First-principles data

According to r²SCAN+rVV10, quasi-harmonic to first order, Ti2Cd2B3 (P-3m1, no. 164) has a r2SCAN Grüneisen parameter γ at 300 K of 1.89 and a constant-volume thermal pressure coefficient at 300 K from the r2SCAN functional of 4.56 MPa/K.